Simulation summary

gaseous NbF5(NCMe), name: (acetonitrile)pentafluoroniobium | ωB97X-D3(BJ) | largest F–Nb–N bond angle: 180 deg
gaseous NbF5(py), name: pentafluoro(pyridine)niobium | ωB97X-D3(BJ) | largest F–Nb–N bond angle: 180 deg